GGA-PBEsol run on tetragonal Cu4YCaSi4 (space group P4/mmm), face: (1 0 3) finished: surface energy of the most stable (103) termination = 1.31 J/m2